Simulation summary

According to DFT (r2SCAN), Sc6TeSe3S2 in C2/m has an energy of formation of -1.79 eV per atom.

According to DFT (r2SCAN), Y8NiSe3S4 in R-3m has an energy of formation of -1.95 eV per atom.

At the r²SCAN+rVV10 level, Cl6HgPbRb2 in R-3 shows an energy of formation of -1.61 eV per atom.

According to DFT (r2SCAN), PdPt2Y in P4/mmm has an energy of formation of -1.01 eV per atom.

At the DFT (r2SCAN) level, FeRh6B3 in Cm shows an energy of formation of -0.29 eV per atom.

According to DFT (r2SCAN), EuLiO4Si in P21/c has an energy of formation of -3.00 eV per atom.

According to DFT (r2SCAN), Ag4AlBa2Ga3 in P-4m2 has an energy of formation of -0.28 eV per atom.

According to DFT (r2SCAN), Cu6SiZn3 in P21/m has an energy of formation of -0.05 eV per atom.

At the r²SCAN+rVV10 level, C13H14N2O3 in P21 shows an energy of formation of -0.19 eV per atom.

According to r²SCAN+rVV10, C5H5N6NaO in P21/c has an energy of formation of -0.19 eV per atom.

According to DFT (r2SCAN), B2Rh5Sr2 in R-3m has an energy of formation of -0.50 eV per atom.

At the DFT (r2SCAN) level, Mo6TaTi in P4/mmm shows an energy of formation of -0.12 eV per atom.

According to r²SCAN+rVV10, K6P4Tc in P63mc has an energy of formation of -0.48 eV per atom.

According to DFT (r2SCAN), dhcp yttrium in P63/mmc has an energy of formation of 0.03 eV per atom.

At the DFT (r2SCAN) level, CuInMg2S4 in I-42m shows an energy of formation of -1.13 eV per atom.

According to DFT (r2SCAN), GeIrZr2 in P21/m has an energy of formation of -0.93 eV per atom.

According to r²SCAN+U, Cl18K2MnNb6 in R-3 has an energy of formation of -1.67 eV per atom.

According to r²SCAN+rVV10, Y4Bi3As in Cmmm has an energy of formation of -1.28 eV per atom.

At the DFT (r2SCAN) level, NbSiTi in Pnma shows an energy of formation of -0.64 eV per atom.

At the DFT (r2SCAN) level, Ca3NpO6 in R-3 shows an energy of formation of -3.33 eV per atom.

According to r²SCAN+U, MnO9P3Rb in Pnma has an energy of formation of -2.48 eV per atom.

According to r²SCAN+rVV10, Cl6CsIn2K3 in C2/m has an energy of formation of -1.82 eV per atom.

According to r²SCAN+rVV10, La4AsS2 in Cmcm has an energy of formation of -1.86 eV per atom.

At the DFT (r2SCAN) level, GeSn2Sr8 in C2/m shows an energy of formation of -0.49 eV per atom.